First-principles data

* Al1 Cd1 Ga1 S4 (I-4, No. 82): HSEsol theoretical direct gap E_g,dir 3.474 eV
* cassiterite (tin dioxide), ε_biax = +2.4% in the (110) plane: LAK theoretical direct gap E_g,dir 1.409 eV [experiment: unstrained SnO2 (tetragonal, P42/mnm): band gap = 3.6 eV]
* ordered Mg0.5Cd0.5F2 (Cmmm, No. 65), ε_biax = -3% in the (010) plane: PBEsol theoretical direct gap E_g,dir 4.438 eV
* P4 Si3 (P63/m, No. 176), under 1 GPa: RPBE (remark: doubtful: the gap is so narrow that the bands may be crossed or inverted) theoretical direct gap E_g,dir 0.088 eV